Within HSE06, a Mo_i center in gallium nitride GaN (charge +1, spin 1/2, about C3v symmetry, nucleus: Ga with 4 N at 1.92 to 2.00 Å and 1 Mo at 2.69 Å, 2.69 Å from the atom with the most spin, mean of 3 alike) (remark: the isotropic part lacks core polarization) is found to have a ⁶⁹Ga A-tensor eigenvalue of least magnitude of -0.10 MHz, a ⁶⁹Ga principal hyperfine coupling constant (second largest in magnitude) of -0.98 MHz and a principal value of A(⁶⁹Ga) with the greatest magnitude of -2.60 MHz.